With optB88-vdW, we obtain for Ta₂MoW₃ (space group Cmmm, #65) a DOS within ~0.2 eV of EF of 0.502 states/eV per atom.
With HSE, we obtain for moncheite (PtTe₂) (-0.8% equibiaxial strain in (0001)) a DOS within ~0.2 eV of EF of 0.310 states/eV per atom, an average vF of 5.341 10⁵ m/s, a strain-induced change in total energy of 1.774 meV per atom and an average in-plane stress (σxx + σyy)/2 (tensile > 0) of -1.392 GPa.
Calculations on NiAu₄In (space group P4/mmm, #123) with GGA-PBEsol (remark: doubtful) yield a DOS within ~0.2 eV of EF of 0.468 states/eV per atom.
Calculations on Ga₄PSb₃ (space group P3m1, #156) with HSE yield a DOS within ~0.2 eV of EF of 0.021 states/eV per atom.
Calculations on LiMgPtAs (space group F4̄3m, #216) with rev-vdW-DF2 yield a DOS within ~0.2 eV of EF of 0.154 states/eV per atom and an average vF of 6.244 10⁵ m/s.
With v2-sregTM, we obtain for LiPr₂S₃H (space group Immm, #71) a DOS within ~0.2 eV of EF of 1.607 states/eV per atom, a spin polarization ratio near the Fermi energy of 99.59 % and a largest local magnetic moment (spin contribution) of 1.932 μ_B.
Calculations on InGaTe₂ (space group P4/mmm, #123) (external pressure of 1.5 GPa) with MVS (remark: doubtful) yield a DOS within ~0.2 eV of EF of 0.389 states/eV per atom and an average vF of 7.985 10⁵ m/s.
With rVV10, we obtain for H₄SnAs₂F₂ (space group C2/m, #12) a DOS within ~0.2 eV of EF of 0.043 states/eV per atom.
With r²SCAN, we obtain for Fe8Al (space group I4/mmm) a DOS within ~0.2 eV of EF of 0.662 states/eV per atom, a spin polarization ratio near the Fermi energy of -47.36 % and a largest local magnetic moment (spin contribution) of 2.759 μ_B.
With HSE, we obtain for BaScO₃ (space group Pm3̄m, #221) a DOS within ~0.2 eV of EF of 0.704 states/eV per atom.
With r²SCAN+rVV10, we obtain for ZrRh₂Ni (space group P4/mmm, #123) a DOS within ~0.2 eV of EF of 0.999 states/eV per atom and an average vF of 3.276 10⁵ m/s.
Calculations on TiPtTe4 (space group P-3m1) with rVV10 yield a DOS within ~0.2 eV of EF of 0.505 states/eV per atom.